{"compound": "β-ZrF4(100) with one added ZrF4 unit", "system": "added Zr atom (originally bonded to 6 F) carrying 4 OH (the surface has 4 F fewer), 1.54 nm² cell", "method": "r2SCAN+rVV10", "Bader partial charge on the zirconium atom [e]": 2.80, "total Bader charge on the ligands [e]": -2.58, "outward movement of the Zr atom [Å]": -0.44, "shortest bond distance from the Zr atom to the surface [Å]": 2.11, "number of bonds still linking the Zr atom to the surface": 1}